Task: estimate the AM05 result for Al5Co2 (P63/mmc).
Answer: density of states within about 0.4 eV of the Fermi level 0.278 states/eV per atom

Task: estimate the r2SCAN+D3(BJ)-ATM result for a neutral N vacancy (site 1 of 6) in HfZr2N3 (Cm) (36-atom cell).
Answer: density of states within about 0.4 eV of the Fermi level 0.275 states/eV per atom

Task: estimate the DFT-PBEsol result for an aluminum substitutional on silicon (site 1 of 4) in Co2NiPtSi4 (Pm) (Al doping level: 6.25%).
Answer: density of states within about 0.4 eV of the Fermi level 0.303 states/eV per atom

Q: What does rSCAN give for CoMnTi2 (Fm-3m)?
A: The density of states within about 0.4 eV of the Fermi level is 0.413 states/eV per atom.

Task: estimate the SCAN result for HfTiN2 (P4/mmm).
Answer: density of states within about 0.4 eV of the Fermi level 0.394 states/eV per atom

Q: What does vdW-DF-cx give for Hf2N3Ti (Immm)?
A: The density of states within about 0.4 eV of the Fermi level is 0.375 states/eV per atom.

Task: estimate the DFT-PBEsol result for Hg6ScZr (P-6m2).
Answer: density of states within about 0.4 eV of the Fermi level 0.514 states/eV per atom

Task: estimate the DFT-r2SCAN result for a nitrogen substitutional on sulfur in Cd3S2Se (P-3m1) (1/8 substitution).
Answer: density of states within about 0.4 eV of the Fermi level 0.355 states/eV per atom

Task: estimate the DFT-PBEsol result for trigonal Bi2Pt (P31m).
Answer: density of states within about 0.4 eV of the Fermi level 0.416 states/eV per atom

Task: estimate the DFT (LDA) result for a neutral magnesium antisite on the copper site in As4Cu3Mg3 (P-43m) (supercell size: 40 atoms).
Answer: density of states within about 0.4 eV of the Fermi level 0.422 states/eV per atom

Q: What does DFT-PBEsol give for Au3CuPd2SbSi3 (Pm)?
A: The density of states within about 0.4 eV of the Fermi level is 0.376 states/eV per atom.

Task: estimate the DFT-PBEsol result for C substituting for O (6-fold site) in tetragonal YBa2Cu3O6 (P4/mmm) (8.33% C).
Answer: density of states within about 0.4 eV of the Fermi level 0.176 states/eV per atom

Task: estimate the DFT (LDA) result for FeIn2S4 (I41/amd).
Answer: density of states within about 0.4 eV of the Fermi level 0.404 states/eV per atom, spin polarisation near the Fermi level -84.81 % and largest spin moment on one atom 3.158 μB

Q: What does DFT (LDA) give for Na substituting for Ag in silver subfluoride (Ag2F) (P-3m1) (12.5% Na) (remark: doubtful: the k-mesh, or the interpolation on it, may be too coarse)?
A: The density of states within about 0.4 eV of the Fermi level is 0.113 states/eV per atom.

Task: estimate the DFT-r2SCAN result for an oxygen substitutional on boron in BCr (Cmcm) (1/12 substitution).
Answer: density of states within about 0.4 eV of the Fermi level 0.623 states/eV per atom

Task: estimate the DFT-r2SCAN result for Br2KPTi (P-6m2).
Answer: density of states within about 0.4 eV of the Fermi level 0.262 states/eV per atom

Task: estimate the optB88-vdW result for S3TeVW (Pmn21) (remark: doubtful).
Answer: density of states within about 0.4 eV of the Fermi level 0.483 states/eV per atom

Q: What does DFT-PBE give for a tantalum substitutional on niobium in HfN2Nb (P-6m2) (Ta doping level: 11.1%)?
A: The density of states within about 0.4 eV of the Fermi level is 0.359 states/eV per atom.

Task: estimate the optB88-vdW result for NbWS2Se2 (P-6m2).
Answer: density of states within about 0.4 eV of the Fermi level 0.401 states/eV per atom

Q: What does DFT-PBEsol give for HgPb3S4 (Pm-3m)?
A: The density of states within about 0.4 eV of the Fermi level is 0.178 states/eV per atom, the shear modulus (Hill average) is 26.94 GPa, the Young's modulus (Hill average) is 70.65 GPa and the highest zone-centre vibration of the computed cell is 151.2 cm⁻¹.

Task: estimate the r2SCAN+D3(BJ) result for a lanthanum substitutional on platinum in HfPtSe4 (P-3m1) (1/4 substitution) (remark: doubtful).
Answer: density of states within about 0.4 eV of the Fermi level 0.189 states/eV per atom

Q: What does DFT-r2SCAN give for GeSSe (P-3m1)?
A: The density of states within about 0.4 eV of the Fermi level is 0.149 states/eV per atom.

Task: estimate the DFT-PBEsol result for Ga substituting for Si (next to 2 Nb, 6 Si and 4 Ta) in NbTaSi2 (Pmm2) (12.5% Ga).
Answer: density of states within about 0.4 eV of the Fermi level 0.444 states/eV per atom

Q: What does DFT-PBE give for a neutral interstitial hydrogen atom in Al3Rh (Pm-3m) (supercell size: 32 atoms)?
A: The density of states within about 0.4 eV of the Fermi level is 0.332 states/eV per atom.

Task: estimate the PBE+D3(BJ) result for an arsenic substitutional on sulfur (site 3 of 3) in NbS6Sn2 (P-3m1) (1/24 substitution).
Answer: density of states within about 0.4 eV of the Fermi level 0.216 states/eV per atom

Task: estimate the DFT (LDA) result for Li substituting for Au in CaAu2Cd (Fm-3m) (1 in 16).
Answer: density of states within about 0.4 eV of the Fermi level 0.381 states/eV per atom

Q: What does LDA (VWN) give for NiSi (Pmmn)?
A: The density of states within about 0.4 eV of the Fermi level is 0.273 states/eV per atom.

Q: What does DFT-r2SCAN give for a gallium substitutional on tin in MnO3Sn (R3c) (1/8 substitution) (remark: doubtful)?
A: The density of states within about 0.4 eV of the Fermi level is 0.160 states/eV per atom and the spin polarisation near the Fermi level is -6.51 %.

Task: estimate the PBE+D3(BJ) result for a magnesium substitutional on silver in AgAlLi5Sn (R3m) (1/4 substitution).
Answer: density of states within about 0.4 eV of the Fermi level 0.311 states/eV per atom

Q: What does DFT-PBEsol give for Hf3Ru2 (P-3)?
A: The density of states within about 0.4 eV of the Fermi level is 0.836 states/eV per atom.

Q: What does DFT-PBE give for a tantalum substitutional on molybdenum in C2MoSi (R3m) (Ta doping level: 14.3%)?
A: The density of states within about 0.4 eV of the Fermi level is 0.439 states/eV per atom.

Task: estimate the PBE+D3(BJ) result for Sb substituting for Se (site 7 of 7) in Nb2W2SSe7 (Pm) (14.3% Sb).
Answer: density of states within about 0.4 eV of the Fermi level 0.356 states/eV per atom